DFT results

r2SCAN+rVV10 run on C12H11ClN4O (space group P-1) finished: E_f = -0.10 eV atom⁻¹
r2SCAN+rVV10 run on As₈Se₃ (space group R3̄m) finished: absorption cross section per particle volume (C_abs/V) for a small sphere immersed in water, 400 to 700 nm = 6.9 μm²/μm³, absorption cross section per particle volume (C_abs/V) for a small sphere immersed in water, 700 to 1350 nm = 2.3 μm²/μm³
r2SCAN meta-GGA run on Sr₂Ag₂In (space group C2/m) finished: spectral width of the indefinite-permittivity range = 0.00 eV, average interband contribution to Im(ε) in the 800–2500 nm range = 38
r2SCAN+rVV10 run on Bi₃AmS₆ (space group P2₁/m) finished: atomic volume = 25.3 Å³/atom
r2SCAN meta-GGA run on TlEu(CO3)2 (space group C2/c) finished: thallium electric field gradient (Vzz) = -4.17 ×10²¹ V/m², EFG asymmetry parameter η at the Tl site = 0.94, carbon electric field gradient (Vzz) = 2.84 ×10²¹ V/m², EFG asymmetry parameter η at the C site = 0.25
r2SCAN meta-GGA run on CaLa2Pt4Ge3 (space group P-4m2) finished: D(EF) = 0.54 per eV per atom
r2SCAN meta-GGA run on Ti₂MnFeIr₂Al₂ (space group P4̄m2) finished: (ρλ)_max (worst transport axis) = 20.0 ×10⁻¹⁶ Ω m², transport spin polarization = 24 %
r2SCAN+rVV10 run on Be₂(AsO₄)(OH)·2H₂O (space group P2₁/c) finished: hole mass 4° off the c-axis = 6.7 mₑ, m*h,b = 9.8 mₑ, effective mass of holes at 4° to the bc-plane normal = 15 mₑ
r2SCAN meta-GGA run on Y3Fe2Ni4 (space group C2/m) finished: E_f = -0.25 eV atom⁻¹
r2SCAN meta-GGA run on PdZn₃ (space group I4/mmm) finished: Pd–Zn nearest-neighbor distance = 2.62 Å, Zn–Zn nearest-neighbor distance = 2.62 Å
r2SCAN+U run on CaCoGe2O6 (space group C2/c) finished: shear modulus μ = 51.2 GPa, E-modulus = 133 GPa, Poisson ratio = 0.30, volumetric mass density = 4.72 g/cm^3, bulk modulus = 105 GPa, universal anisotropy = 0.41
r2SCAN meta-GGA run on LaScZn₂ (space group Fm3̄m) finished: average scandium spin moment with its induced spin polarisation included = 0.39 μB
r2SCAN+rVV10 run on AgIn₂Te₃At (space group Cm) finished: ΔE_hull = 17 meV per atom, volumetric mass density = 6.04 g/cm^3, formation energy per atom including spin-orbit coupling = -0.337 eV atom⁻¹
r2SCAN meta-GGA run on PdAu₆In (space group Amm2) finished: size of the In NMR quadrupolar coupling CQ = 75.0 MHz, highest zero-field quadrupole resonance frequency of the In nuclei = 12.4 MHz
r2SCAN meta-GGA run on Ba₇Ca₅ (space group C2/m) finished: barium 5d density of states at the Fermi energy per eV per barium atom = 0.86, calcium 3d density of states at the Fermi energy per eV per calcium atom = 0.42
HSE06 hybrid DFT run on ThGeTe (space group I4/mmm) finished: calculated energy gap = 0.00 eV
r2SCAN meta-GGA run on MgCu₂ (space group P6₃/mmc) finished: plasma energy = 6.93 eV, rms Fermi velocity ⟨v_F²⟩^(1/2) = 8.36 ×10⁵ m/s, ρ0 × λ = 9.08 ×10⁻¹⁶ Ω m², plasma frequency along the direction where it is lowest = 6.35 eV, ħω_p (max) = 7.20 eV, electrical resistivity times electron mean free path (ρ·λ) for transport along the best axis = 8.60 ×10⁻¹⁶ Ω m²
r2SCAN meta-GGA run on alpha-ThSi₂ finished: color coordinate L* = 83, a* value = 4, b* value = 7, CIELAB chroma C* = 8
r2SCAN meta-GGA run on LaMn4P12 (space group Im-3) finished: normalized volume derivative of the magnetic moment, (V/M)(dM/dV) = 1.74, bulk modulus = 137 GPa
r2SCAN meta-GGA run on Pd8Ga2Te (space group C2/m) finished: Fermi-level DOS including spin-orbit effects = 0.44 per eV per atom
r2SCAN meta-GGA run on Cu3TeS2 (space group C2/m) finished: calculated electronic band gap Eg with SOC included = 0.00 eV
r2SCAN meta-GGA run on CrMn₂Ni₉ (space group P4/mmm) finished: average interband contribution to Im(ε) in the 800–2500 nm range = 46
r2SCAN meta-GGA run on FeRhAs₆ (space group C2/m) finished: single-crystal elastic constant C44 = 77.2 GPa, single-crystal elastic constant C55 = 88.7 GPa, single-crystal elastic constant C66 = 76.7 GPa, single-crystal elastic constant C15 = 4.9 GPa, single-crystal elastic constant C25 = 1.1 GPa, single-crystal elastic constant C35 = -4.4 GPa
r2SCAN meta-GGA run on LaMoN₃ (space group R3c) finished: r2SCAN gap without SOC = 1.43 eV
r2SCAN meta-GGA run on Sc₃Hf₃NbN₈ (space group R3̄m) finished: incompressibility = 221 GPa
HSE06 hybrid DFT run on IrH2F6 (space group P21/c) finished: calculated minimum direct band gap = 2.26 eV
r2SCAN meta-GGA run on Mn6FeCo5 (space group Immm) finished: atomic volume = 11.8 Å³/atom
r2SCAN meta-GGA run on La₂IrSn (space group P2₁/m) finished: mean atoms-in-molecules (AIM) charge on La = 1.38 e, mean atoms-in-molecules (AIM) charge on Ir = -1.79 e, mean atoms-in-molecules (AIM) charge on Sn = -0.96 e
HSE06 hybrid DFT run on Ba₂OsO₅(OH) (space group Cm) finished: calculated energy gap = 1.49 eV
HSE06 hybrid DFT run on Na2AgSrF8 (space group P-1) finished: calculated minimum direct band gap = 1.51 eV
r2SCAN+rVV10 run on BaHgBr₆ (space group P2/m) finished: density of states effective mass for electrons = 1.7 mₑ, 300 K effective density of conduction-band states NC = 5.4e+19 per cm³, energy separation between the two lowest conduction bands = 0.86 eV, hole effective mass = 0.60 mₑ, mh* (DOS) = 2.5 mₑ, hole effective density of states (Nv) at 300 K = 9.9e+19 per cm³
r2SCAN + spin-orbit coupling run on Fe₂Al (space group Cmcm) finished: magneto-crystalline anisotropy energy density K_MCA = 0.39 MJ/m³, magnetocrystalline anisotropy energy = 0.045 meV per magnetic atom, μ₀H_a = 0.62 T, hardness parameter κ = 0.45, upper bound on (BH)_max = 468 kJ/m³, spin magnetization = 1.57 T